With r2SCAN, we obtain for a Ga atom (neighbours O at 1.84, 1.87 and 1.87 Å; nearest metal Zn at 3.16 Å; 1.81 Å from the defect) with the most spin in its sphere at an O vacancy (charge +1; the missing O was bonded to 1 In, 1 Ga and 2 Zn; nearest metals Ga at 1.8 Å, In at 2.1 Å, Zn at 2.3 Å, Zn at 2.5 Å and In at 3.6 Å) in a-InGaZnO4 (cooling rate 270 K/ps) (remark: a learned potential made the glass; this form is never the stable one in HSE06) an atomic s spin population ρ_s in the PAW sphere of 0.074 electrons, a p component of the local spin magnetization in the PAW sphere of 0.078 electrons and an on-site d spin population (PAW sphere) of 0.011 electrons.
With r²SCAN+rVV10, we obtain for the etch step (*Si)3SiH + CF3(g) → (*Si)3Si• + CHF3(g) (CF3• taking H) on Si(111), with one H on each top Si atom (1.15 nm² cell) a change in outward dipole moment per cell after the reaction step and removal of any gaseous product, relative to the surface before the step of -0.01 e Å.
With rev-vdW-DF2, we obtain for the surface reaction H2O2_ads → OOH_ads + H_ads on single-crystal W(110) (remark: this method missed its lab check; probably too high; only an estimate, as no saddle converged; a reactant or product has no intact minimum) an E_TS relative to the gas-phase reactant of -1.58 eV.
Calculations on the gas-phase reaction Si(CH3)3(OCH3) + Si(NH2)(OSiH3)3 → Si(CH3)3(NH2) + Si(OCH3)(OSiH3)3 (second reactant: a molecular model of an amino group on oxide; surface modeled: silicon oxynitride) with ωB97X-D3(BJ) yield an activation entropy ΔS‡ at 298 K and 1 bar for the singlet pathway from isolated reactants of -263.2 J/(mol K) and a zero-point vibrational energy contribution to the enthalpy of activation from separated reactants along the singlet path of 16.1 kJ/mol.
Calculations on the gas-phase dissociative ionization e⁻ + AlCl(NMe2) → AlCl⁺ + NMe2 + 2 e⁻ with ωB97M-V//ωB97X-D3(BJ) (remark: not checked against measurements) yield a thermochemical threshold at 0 K of 10.98 eV.
With rev-vdW-DF2//r²SCAN+rVV10, we obtain for the reaction O-SiCl3* + NH3 → O-SiCl2(NH2)* + HCl (co-reactant's ligand exchange; following O-H* + SiCl4 → O-SiCl3* + HCl; the grafted Si is bonded to one O of the surface) on α-cristobalite SiO2(101) with 4.9 Q3 silanols (single Si-OH) per nm² (surface supercell of 1.63 nm²) (remark: not checked against measurements; that state lies past the path's highest saddle) an adsorption energy of the reactant before it reacts (negative values mean binding) of -0.65 eV.
With PBEsol, we obtain for the band of the rock of CH3 bonded to Ru and Si (mixed with the rock of CH3 bonded to Si; the highest in wavenumber of 3 such; one mode per cell) at the reacting site before the step Cl* + SiMe3* → SiMe3Cl (earlier: SiMe3Cl dissociates at its bond to Cl) on Ru(0001) with no preadsorbed species (simulation cell of 1.0 nm²) (remark: such values missed their lab check in r2SCAN+rVV10) an ω_harm of 797 cm-1.
With HSE06-D3(BJ)//r²SCAN+rVV10, we obtain for a full inhibitor layer of methanesulfonic acid (bound by MeSO3H + NH2* → CH3SO3* + NH3) on amorphous Si3N4 with 4.3 NH2 and 4.3 NH per nm² (1.16 nm² cell, 3.4 molecules per nm²) (remark: r2SCAN+rVV10 missed its lab check on layers' densities and losses; one patch of a glass that a learned potential made; the slab has a lower form) a mean ΔE_r per molecule of -1.01 eV and an adsorption reaction energy of the weakest-bound molecule in the layer (negative = exothermic) of -0.89 eV.